DFT results

According to MACE-MPA-0 (machine-learned potential), rhombohedral Fe4Ga3Ge [R3] has a ΔEf of -0.09 eV per atom.
According to DFT-LDA, tetragonal Zn8Sn [I4/mmm] has a ΔEf of 0.09 eV per atom.
According to SevenNet-0 (machine-learned potential), cubic WNi7 [Fm-3m] has a ΔEf of -0.09 eV per atom.
At the MS-PBEl level, PtFeNi4 [Pmmm] (remark: doubtful: it includes the strain energy of another functional's geometry) shows a ΔEf of -0.10 eV per atom.